Simulation summary

Ca4Zr3TaV8O32 (I-42m) by r2SCAN -> net magnetic moment 0.00 μB per atom
LaNi2SbAs (P4/nmm) by r2SCAN -> net magnetic moment 0.00 μB per atom
MoSc7B24O48 (#1) by r2SCAN (remark: the magnetic order is undecided) -> net magnetic moment 0.04 μB per atom
GaBe2CuTe4 (#121) by HSE06+D3 -> net magnetic moment 0.00 μB per atom
gallium antimonate (GaSbO4) (#65) by LDA -> net magnetic moment 0.00 μB per atom
Zn8In7BiP8S8 (R3m) by B3LYP -> net magnetic moment 0.00 μB per atom
Fe17O18 (#2) by r2SCAN+U -> net magnetic moment 0.00 μB per atom
ordered Hf0.75Zr2.25O (#155) by r2SCAN -> net magnetic moment 0.00 μB per atom
CuRu3Tb4 (#123) by r2SCAN (remark: 4f moments left out) -> net magnetic moment 0.00 μB per atom
BiZr16As15 (#229) by r2SCAN -> net magnetic moment 0.00 μB per atom
MgInGaS4 (P4122) by r2SCAN+rVV10 -> net magnetic moment 0.00 μB per atom
La24MnTi7O48 (Cm) by HSE06 (remark: the magnetic order is undecided) -> net magnetic moment 0.01 μB per atom
Sn3MgSr3 (#59) by r2SCAN -> net magnetic moment 0.00 μB per atom
BiSn2Ba (#8) by r2SCAN+rVV10 -> net magnetic moment 0.00 μB per atom
bixbyite indium sesquioxide (#206) by r2SCAN -> net magnetic moment 0.00 μB per atom
MgHg4Se5 (I-4) by r2SCAN+rVV10 -> net magnetic moment 0.00 μB per atom
PbBi2O6 (P42/mnm) by r2SCAN -> net magnetic moment 0.00 μB per atom
Ta2SrBa3O9 (#164) by r2SCAN -> net magnetic moment 0.00 μB per atom
CdZn2S3 (Cc) by r2SCAN+rVV10 -> net magnetic moment 0.00 μB per atom
Ge4Te3S (R3m) by r2SCAN+rVV10 -> net magnetic moment 0.00 μB per atom
As2TeSe2 (R-3m) by optB86b-vdW -> net magnetic moment 0.00 μB per atom
ZnRu2Sc3C (#123) by r2SCAN -> net magnetic moment 0.00 μB per atom
MgSb2Se4 (#36) by r2SCAN+rVV10 -> net magnetic moment 0.00 μB per atom
Ni9Mg2La (#166) by r2SCAN -> net magnetic moment 0.27 μB per atom